1. tetragonal RbTlMgF₄ (I4mm, tetragonal), temp. 300 K: r²SCAN lattice thermal conductivity within one 100 nm grain (a) 1.8 W/(m K), lattice thermal conductivity within one 100 nm grain (b) 1.8 W/(m K), lattice thermal conductivity within one 100 nm grain (c) 0.52 W/(m K)
2. orthorhombic ZrGeTe₄ (Cmc2₁, orthorhombic), temp. 300 K: r2SCAN+rVV10 median speed (heat carriers along the worst direction) 1.1 km/s, median lifetime (heat carriers along the worst direction) 75 ps
3. monoclinic Tm₂CuB₄O₁₀ (P2₁/c, monoclinic): r2SCAN and HSE06 highest polar longitudinal frequency 1303 cm-1
4. NaCaSiO3(OH) (P21): r²SCAN rms displacement along one axis at 298 K (Na) 0.140 Å, rms displacement along one axis at 298 K (Ca) 0.082 Å, rms displacement along one axis at 298 K (H) 0.138 Å, rms displacement along one axis at 298 K (Si) 0.072 Å, rms displacement along one axis at 298 K (O) 0.098 Å